Calculated properties

Co(0001) (clean surface), surface Co atom (bonded to 9 Co, and to C of the adsorbate; level with the adsorbate-free surface's top heavy atom) beside reacted PhSH (split into C6H5S (on Co) and H (on Co)), adsorbate coverage of 1.19 per nm²; RPBE ΔSCF on r2SCAN+rVV10 geometries (remark: its lab check passed, but had no case like this; other products may be lower; about the mean of a spin-split line); Co 2p3/2 BE shift from the substrate signal -0.18 eV
clean CoSi2(111) surface with Si–Co–Si trilayer termination, surface Co atom (bonded to 7 Si, and to Si of the adsorbate; 0.4 Å below the adsorbate-free surface's top heavy atom) beside reacted SiH(NMe2)3 (split into C6H18N3Si (on Co and Si) and H (on Co)), adsorbate coverage of 0.91 per nm²; PBEsol ΔSCF on r2SCAN+rVV10 geometries (remark: its lab check passed, but had no case like this; other products may be lower); Co 2p3/2 BE shift from the substrate signal 0.29 eV